Simulation summary

## MgNb2Ir3 (space group P4/mmm)
v2-sregTM results
density of states N(E) averaged over approximately EF ± 0.4 eV: 0.734 states/eV per atom

## IrRh2In4, film, in (10-11) orientation,, thickness ≈ 8 Å, indices referred to the ordered cell
DFT-HSE06 results
work function φ: 3.99 eV

## VNiGe (space group P21/m)
DFT-PBEsol results
volume: 12.4 A^3/atom

## RhPt (space group R-3m)
WC results
remark: doubtful: it includes the strain energy of another functional's geometry
ΔEf: -0.01 eV per atom

## Ta2Al (space group I4/mcm)
DFT-HSE06 results
calculated Eg: 0.00 eV
lab value: Ta2Al (P42/mnm): band gap 0 eV (metallic, no gap)

## Mn2CoO6 (space group P-31m), 2D slab, 1-layer slab
r2SCAN+D3(BJ) results
energy of cleavage: 0.29 J m⁻²

## Pd3Ni (space group P63/mmc), (0001) surface, 8.8 Å film
DFT-r2SCAN results
work function φ: 4.97 eV

## ordered Hg0.25Zn0.75S (space group P-43m)
DFT-HSE06 results
calculated largest Eg near the Fermi energy: 2.348 eV
calculated gap between the highest occupied and lowest unoccupied levels: 2.348 eV

## GeSH2 (space group Cm), neutral S on the Ge site, calculated in a cell of 36 atoms
DFT (LDA) results
total spin magnetic moment of the cell: 1.991 Bohr magnetons
largest on-site spin moment: 0.774 Bohr magnetons

## AuCu4 (space group Immm), neutral Au on the Cu site (next to 1 Au and 11 Cu), calculated in a cell of 35 atoms
optB88-vdW results
density of states N(E) averaged over approximately EF ± 0.4 eV: 0.289 states/eV per atom

## PdP2S6 (space group C2), 2D slab, 1-layer slab
HSE06+D3 results
calculated minimum vertical band gap: 1.787 eV
directional harmonic mean hole mass ⟨1/mh*⟩⁻¹: 0.566 mₑ

## CaY3Zr2N6 (space group C2/m), (100) facet, 14.2 Å thick
DFT-HSE06 results
work function φ: 2.40 eV

## YAgSe2 (space group P212121), (001) facet, 6.8 Å thick
DFT-PBEsol results
CBM depth below vacuum: 4.07 eV

## Bi3Te2S (space group P-3m1), Cd substituting for Bi (next to 3 Bi), 1 in 18
r2SCAN+D3(BJ) results
a: 4.288 Å
c-axis lattice parameter: 23.83 Å
average distance from the impurity site to the 3 nearest atoms: 2.992 Å
relative variation of the volume per atom: -1.451 %

## IrNi5Zn6 (space group Cmmm), (010) facet, 18.3 Å thick
DFT-r2SCAN results
mean nearest-neighbor separation: 2.452 Å
separation of the film's two opposite outermost atomic planes: 16.61 Å
min. internuclear distance: 2.407 Å

## AgTl2CrCl6 (space group C2/m), neutral Cr interstitial, calculated in a cell of 30 atoms
DFT-PBEsol results
total spin magnetic moment of the cell: 15 Bohr magnetons
largest on-site spin moment: 3.335 Bohr magnetons